{"formula": "surface reaction Rh(C2H5)(CO)2* + H* ⟶ Rh(CO)2* + C2H6* on the Rh(111) slab", "xc": "optB88-vdW//rev-vdW-DF2", "remark": "the same calculation in rev-vdW-DF2 missed its lab check", "ΔE‡ from the separately adsorbed reactants [eV]": 1.03}
{"formula": "Al(CH3)2_ads + MoOCl3_ads → Al(CH3)2Cl_ads + MoOCl2_ads over Mo(110)", "xc": "RPBE//rev-vdW-DF2", "remark": "further bonds break past the saddle", "ΔE‡ from the separately adsorbed reactants [eV]": 0.18}
{"formula": "surface reaction C2H4* + O* ⟶ CH2CH* + OH* on the Ru(10-15) slab", "xc": "rev-vdW-DF2", "remark": "this method missed its lab check", "ΔE‡ from the separately adsorbed reactants [eV]": 1.68}